{"formula": "O vacancy near the amorphous SiO2/amorphous InGaZnO4 interface", "case": "a-InGaZnO4 side, 6.3 Å from interface 2, local coordination 2 In + 2 Zn", "xc": "r2SCAN", "remark": "one site in one model; one charge is only metastable; the glass itself may hold the carrier; not converged with the cell's size; an unsure charge correction; a lower structure may be missing; the same calculation in HSE06 missed its lab check", "ε(+2/0) − E_VBM, a-InGaZnO4 [eV]": 2.16}
{"formula": "H_i near the a-Al2O3/a-InGaZnO4 interface", "case": "within amorphous InGaZnO4, 4.7 Å off interface 1, attached to 1 O in charge state q = +1, to 1 In and 1 Zn in charge state q = -1", "xc": "HISS", "remark": "one site in one model; one charge is only metastable; the glass itself may hold the carrier; includes a wider rearrangement of the stack; not converged with the cell's size; its depth differs with its charge; the same calculation in HSE06 missed its lab check", "ε(+1/-1) − E_VBM, a-InGaZnO4 [eV]": 4.06}